First-principles data

At the HSE06 hybrid DFT level, Pd2Ti in C2/m shows a density of states within about 0.4 eV of the Fermi level of 0.396 states/eV per atom. At the DFT-LDA level, the (0 0 1) face of Pt3Sn2 in Pnma (d_slab = 8.8 Å) shows a calculated band gap of 0.00 eV. At the r2SCAN meta-GGA level, the (1 1 0) face of CoNiSnZr in F-43m (d_slab = 11.0 Å) shows a work function of 3.98 eV. According to HSE06 hybrid DFT, the (100) surface of Ru3RhAl4 in I4/mmm (8.4 Å film) has a calculated band gap of 0.00 eV.